[HSEsol] cubic Ag2AuIn (space group F-43m): DOS near EF (about ±0.2 eV) = 0.230 states/eV per atom
[PBEsol+SOC] tetragonal ZrIn2Ga (space group I4/mmm), pressure: 0.5 GPa: DOS near EF (about ±0.2 eV) = 0.302 states/eV per atom, Fermi velocity averaged over the Fermi surface = 7.196 10⁵ m/s
[HISS] monoclinic PtPdSe4 (space group C2/m), -1.5% (100) biaxial strain: DOS near EF (about ±0.2 eV) = 0.169 states/eV per atom
[LDA] zinc-blende manganese(II) telluride: DOS near EF (about ±0.2 eV) = 0.727 states/eV per atom, Fermi velocity averaged over the Fermi surface = 1.661 10⁵ m/s, spin polarization P close to the Fermi level = -62.70 %, largest local spin magnetic moment μ_spin = 4.378 μB [experiment: MnTe (NiAs type, P63/mmc): ordered moment 5 μB (for Mn)]
[r2SCAN] tetragonal Zn4La (space group I4/mmm): DOS near EF (about ±0.2 eV) = 0.318 states/eV per atom, Drude ħω_p (rms average over x, y and z) = 4.870 eV, direction-averaged ρλ = 16.70 10⁻¹⁶ Ω m², product of resistivity and electron mean free path in the ab plane = 19.71 10⁻¹⁶ Ω m², ρ × λ parallel to the c axis = 12.80 10⁻¹⁶ Ω m²
[PBEsol+SOC] monoclinic FeNi2Te4 (space group C2/m): DOS near EF (about ±0.2 eV) = 0.826 states/eV per atom
[r2SCAN] tetragonal La3RuZn2 (space group P4/mmm), (001) plane strained biaxially by -2.4%, remaining dimensions unchanged: DOS near EF (about ±0.2 eV) = 0.947 states/eV per atom, total energy per atom referenced to zero strain = 12.39 meV/atom, average in-plane normal stress (+ tensile, − compressive) = -3.403 GPa
[r²SCAN+SOC] rhombohedral BaPtZnIn (space group R3m), +0.75% uniaxial strain parallel to [0001]: DOS near EF (about ±0.2 eV) = 0.421 states/eV per atom, Fermi velocity averaged over the Fermi surface = 5.162 10⁵ m/s, total energy per atom referenced to zero strain = 0.235 meV/atom, uniaxial normal stress (compression negative) = 0.437 GPa
[rSCAN] rhombohedral Nb2AlC (space group R3m), same cell size and shape as Nb2GaC: DOS near EF (about ±0.2 eV) = 0.370 states/eV per atom, Fermi velocity averaged over the Fermi surface = 5.077 10⁵ m/s
[PBEsol] TiPt4Al (space group Cmmm): DOS near EF (about ±0.2 eV) = 0.441 states/eV per atom, arithmetic mean of the Voigt and Reuss shear moduli = 69.32 GPa, VRH Young's modulus = 188.8 GPa, VRH Poisson's ratio = 0.362, aggregate compressional wave velocity VP = 4.473 km s⁻¹, speed of sound (shear waves, polycrystal) = 2.082 km s⁻¹
[PBEsol] hexagonal YZnP (space group P-6m2): DOS near EF (about ±0.2 eV) = 0.133 states/eV per atom, arithmetic mean of the Voigt and Reuss shear moduli = 56.81 GPa, VRH Young's modulus = 142.8 GPa, elastic constant C11 = 172.3 GPa, elastic constant C12 = 78.04 GPa, elastic constant C13 = 63.80 GPa
[WC] D0a TiCu3, -3% axial strain along [010] at fixed cross-section: DOS near EF (about ±0.2 eV) = 0.660 states/eV per atom